r2SCAN+rVV10 gives Fm-3m BaTe(100) with a Fm-3m K<sub>2</sub>PdCl<sub>6</sub>(111) overlayer a work of separation of 0.612 J/m², a shortest distance across of 2.83 Å and an interface dipole of 1.69 eV.
r2SCAN+rVV10 gives I4/mcm SrS<sub>2</sub>(001) with a F-43m GaSb(100) overlayer a work of separation of 1.72 J/m², a shortest distance across of 2.33 Å and an interface dipole of -0.865 eV.